{"formula": "2H delafossite AgAlO2", "case": "sulfur dopant on an oxygen site (S_O), 1 of 16 replaced", "xc": "DFT (r2SCAN)", "substitution energy [eV]": 4.15}